Relaxed structures from a DFT study of the reaction NiCp(NO)* → Ni(NO)* + (Cp)* on Ni-terminated δ-Ni2Si(100) (axes b < a < c) precovered with 3.8 Cl per nm²

They can include metastable forms and reference structures, such as a clean host or a free molecule. Learned potentials proposed many of the starting structures, and made any amorphous part.

A slab (Cl4Ni48Si24), relaxed in rev-vdW-DF2 with the first 32 atoms held:
76
Lattice="10.2355 0 0 -0.551 10.2207 0 0 0 22.5" pbc="T T F"
Ni 0.311 1.679 6
Ni 7.85 4.234 6
Ni 5.154 6.789 6
Ni 2.457 9.344 6
Ni 4.737 0.949 6.646
Ni 2.041 3.504 6.646
Ni 9.58 6.059 6.646
Ni 6.883 8.614 6.646
Si 9.008 0.055 6.872
Si 6.311 2.61 6.872
Si 3.615 5.165 6.872
Si 0.918 7.72 6.872
Si 2.542 1.332 7.232
Si -0.155 3.887 7.232
Si 7.384 6.443 7.232
Si 4.687 8.998 7.232
Ni 8.507 2.226 7.459
Ni 5.81 4.782 7.459
Ni 3.114 7.337 7.459
Ni 0.417 9.892 7.459
Ni 6.777 0.401 8.104
Ni 4.081 2.956 8.104
Ni 1.384 5.511 8.104
Ni 8.923 8.067 8.104
Ni 0.762 2.154 8.508
Ni 8.3 4.709 8.508
Ni 5.604 7.264 8.508
Ni 2.907 9.819 8.508
Ni 9.268 0.329 9.154
Ni 6.571 2.884 9.154
Ni 3.874 5.439 9.154
Ni 1.178 7.994 9.154
Si 7.131 8.877 9.25
Si 2.299 3.776 9.346
Si 4.992 1.226 9.37
Si 9.837 6.321 9.357
Si 8.723 2.483 9.785
Si 6.046 5.004 9.795
Si 3.346 7.572 9.79
Si 0.656 10.146 9.766
Ni 2.788 1.587 9.933
Ni 0.083 4.137 9.935
Ni 7.62 6.691 9.893
Ni 4.923 9.248 9.903
Ni 9.373 8.464 10.55
Ni 7.154 0.895 10.587
Ni 4.519 3.401 10.577
Ni 1.762 5.958 10.578
Ni 0.349 1.769 11.017
Ni 7.947 4.349 10.993
Ni 2.482 9.379 11.032
Ni 5.224 6.777 11.05
Ni 6.869 8.564 11.448
Ni 4.716 0.851 11.627
Ni 1.991 3.517 11.591
Ni 9.558 6.095 11.646
Si 8.991 0.076 11.826
Si 3.585 5.092 12.141
Ni 3.11 7.317 12.185
Si 0.853 7.706 12.2
Si 4.7 8.928 12.224
Ni 0.398 9.908 12.191
Si 2.51 1.344 12.263
Ni 8.426 2.233 12.252
Si 6.186 2.417 12.288
Si -0.138 3.972 12.333
Ni 5.817 4.657 12.3
Si 7.401 6.434 12.284
Ni 4.013 2.901 12.916
Ni 6.859 0.19 12.99
Ni 1.447 5.581 13.02
Ni 8.797 8.241 12.954
Cl 9.332 3.066 14.198
Cl 6.659 5.663 14.224
Cl 7.521 9.262 14.537
Cl 1.536 5.72 15.126
